Computed values

W2CoPt8 [C2/m, No. 12] by DFT (r2SCAN) -> mean Bader charge on tungsten atoms 1.24 e, mean Bader charge on cobalt atoms 0.71 e, mean Bader charge on platinum atoms -0.40 e
Ba9Mg4H [I4/m, No. 87] by DFT (r2SCAN) -> mean Bader charge on barium atoms 0.77 e, mean Bader charge on magnesium atoms -1.53 e, mean Bader charge on hydrogen atoms -0.82 e
Ca6Ag5Bi [Immm] by DFT (r2SCAN) -> mean Bader charge on calcium atoms 1.35 e, mean Bader charge on silver atoms -1.28 e, mean Bader charge on bismuth atoms -1.69 e
sulvanite-type copper tantalum telluride by r²SCAN+rVV10 -> mean Bader charge on copper atoms 0.13 e, mean Bader charge on tantalum atoms 1.38 e, mean Bader charge on tellurium atoms -0.44 e
Nb2Mn21C6 [Fm-3m, No. 225] by DFT (r2SCAN) -> mean Bader charge on niobium atoms 0.87 e, mean Bader charge on manganese atoms 0.35 e, mean Bader charge on carbon atoms -1.50 e
wurtzite lithium bromide [P63mc, No. 186] by DFT (r2SCAN) -> mean Bader charge on lithium atoms 0.90 e, mean Bader charge on bromine atoms -0.90 e
HoRh2B2C [I4/mmm, No. 139] by DFT (r2SCAN) -> mean Bader charge on holmium atoms 1.85 e, mean Bader charge on rhodium atoms -0.50 e, mean Bader charge on boron atoms 0.78 e, mean Bader charge on carbon atoms -2.42 e
FrRaNbS4 [P21/m] by r²SCAN+rVV10 -> mean Bader charge on francium atoms 0.85 e, mean Bader charge on radium atoms 1.54 e, mean Bader charge on niobium atoms 1.89 e, mean Bader charge on sulfur atoms -1.07 e
BaPd5As3 [Cmcm, No. 63] by DFT (r2SCAN) -> mean Bader charge on barium atoms 1.35 e, mean Bader charge on palladium atoms -0.17 e, mean Bader charge on arsenic atoms -0.17 e
Mg3RhAg [Cmcm] by DFT (r2SCAN) -> mean Bader charge on magnesium atoms 1.48 e, mean Bader charge on rhodium atoms -2.70 e, mean Bader charge on silver atoms -1.74 e
LaPdBr [P-3m1, No. 164] by r²SCAN+rVV10 -> mean Bader charge on lanthanum atoms 1.72 e, mean Bader charge on palladium atoms -0.99 e, mean Bader charge on bromine atoms -0.73 e
C16H15NO8 [P-1, No. 2] by r²SCAN+rVV10 -> mean Bader charge on carbon atoms 0.42 e, mean Bader charge on hydrogen atoms 0.28 e, mean Bader charge on oxygen atoms -1.23 e, mean Bader charge on nitrogen atoms -1.21 e